Computed values

With DFT-PBEsol, we obtain for NOTa (C2/m) (-2.4% (001) biaxial strain) a low-frequency dielectric constant of 31.2.
With DFT (r2SCAN), we obtain for InAl3P3As (P3m1) a low-frequency dielectric constant of 10.3.
Calculations on BBr2CsMgO3Zn (R3) with DFT-PBEsol yield a low-frequency dielectric constant of 4.8.
With DFT-PBEsol, we obtain for ordered In0.25Ga0.25Al0.5P (P-42m) a low-frequency dielectric constant of 11.9.
Calculations on ordered Mg0.6Zn0.4Se0.4Te0.6 (R3m) with DFT-PBEsol (remark: doubtful) yield a low-frequency dielectric constant of 9.5.
Calculations on FO3SeY (P21/m) (+1.5% uniaxial deformation along [100], cell otherwise fixed) with r2SCAN+D3(BJ)-ATM yield a low-frequency dielectric constant of 7.5.
Calculations on MgO (P42/mnm) with SOGGA yield a low-frequency dielectric constant of 5.7. As measured, MgO (phase not stated) has a static permittivity of 9.6 (80 K, at 10-1000 GHz).
Calculations on Ba2TlTaO6 (Fm-3m) with r2SCAN+D3(BJ)-ATM yield a low-frequency dielectric constant of 39.5.
Calculations on TaTe4Tl3 (I-43m) with DFT-PBEsol (remark: doubtful) yield a low-frequency dielectric constant of 23.2.
With DFT-PBEsol, we obtain for TiSi2C3 (I-4m2) (remark: doubtful) a low-frequency dielectric constant of 16.3.
Calculations on Br6InRbZn (P312) with DFT (r2SCAN) yield a low-frequency dielectric constant of 7.7.
With DFT-PBEsol, we obtain for CaLiS3Y (C2/m) a low-frequency dielectric constant of 16.9.